First-principles data

* AlMoTa₂N₂ (P2₁/m), W_Ta (site 1 of 2), 1 in 8: r2SCAN+SOC DOS near E_F (about ±0.4 eV) 0.378 states/eV per atom